DFT results

tetragonal yttrium dicarbide, Br substitutional on C (BrC), 1 in 16
functional: DFT-r2SCAN
substitutional energy: 2.62 eV

Ti₃CAsN in No. 164, S substitutional on N (SN), 1 in 8
functional: DFT-r2SCAN
substitutional energy: 2.06 eV

ordered Hf₁.₅Zr₀.₅Rh in No. 99, W substitutional on Zr (WZr), 1 in 4
functional: optB88-vdW
remark: doubtful: it includes the strain energy of another functional's geometry
substitutional energy: 1.10 eV

SrCaGaSi in No. 38, Sc substitutional on Ca (ScCa), 1 in 7
functional: MACE-MPA-0 (machine-learned potential)
substitutional energy: 0.35 eV

BaW₂O₆ in No. 12, Cs substitutional on Ba (CsBa), 1 in 4
functional: PET-OMAD-S (machine-learned potential)
substitutional energy: 3.34 eV

MgIn₇ in No. 225, Cd substitutional on Mg (CdMg), 1 in 4
functional: PET-OMAD-S (machine-learned potential)
substitutional energy: 0.31 eV

PdAl in P213, Zn substituting for Pd, 1 in 16
functional: DFT-HSE06
remark: doubtful
substitutional energy: 1.52 eV

MoPd₆Zn in No. 123, Nb substitutional on Mo (NbMo), 1 in 4
functional: GAM
substitutional energy: -1.72 eV

Zn₃SSe₂ in No. 9, Cl substitutional on S (ClS), 1 in 6
functional: r2SCAN+D3(BJ)
remark: doubtful: it includes the strain energy of another functional's geometry
substitutional energy: 2.06 eV

Ca₂Pd₂Si in No. 43, Ta substitutional on Ca (TaCa), 1 in 12
functional: SevenNet-0 (machine-learned potential)
substitutional energy: 2.39 eV

CoAl₄ in No. 139, Si substitutional on Al (SiAl) (12-fold site), 1 in 36
functional: DFT-HSE06
remark: doubtful
substitutional energy: 0.51 eV

Sr5BiAs2 in Fmmm, Si substituting for As, 1 in 8
functional: vdW-DF3-opt2
remark: doubtful: it includes the strain energy of another functional's geometry
substitutional energy: 2.03 eV

YTaN₂ in No. 194, La substitutional on Y (LaY), 1 in 8
functional: SCAN+rVV10
remark: doubtful: it includes the strain energy of another functional's geometry
substitutional energy: 1.60 eV

ordered In₀.₅Al₀.₅P in No. 122, Ge substitutional on In (GeIn), 1 in 8
functional: DFT-r2SCAN
substitutional energy: 1.55 eV

La4RhIn in C2/c, Al substituting for In, 1 in 4
functional: DFT-HSE06
substitutional energy: 0.48 eV

IrAgBi₂O₈ in No. 10, Te substitutional on Bi (TeBi), 1 in 4
functional: optB88-vdW
remark: doubtful: it includes the strain energy of another functional's geometry
substitutional energy: 1.05 eV